Computed values

monazite-type CaSO4 (P21/c), at 600 K by DFT (r2SCAN) => frequency below which heat is carried in 100 nm grains (50%) 74 cm-1, frequency below which heat is carried in 100 nm grains (90%) 423 cm-1
Ba3SiS5 (I4/mcm), at 300 K by r2SCAN+rVV10 => frequency below which heat is carried in 100 nm grains (50%) 46 cm-1, frequency below which heat is carried in 100 nm grains (90%) 175 cm-1
double perovskite Sr2FeSbO6 (P21/c), at 600 K by r2SCAN+U => frequency below which heat is carried in 100 nm grains (50%) 95 cm-1, frequency below which heat is carried in 100 nm grains (90%) 385 cm-1
AgMgRhF6 (P-31c), at 600 K by DFT (r2SCAN) => frequency below which heat is carried in 100 nm grains (50%) 54 cm-1, frequency below which heat is carried in 100 nm grains (90%) 225 cm-1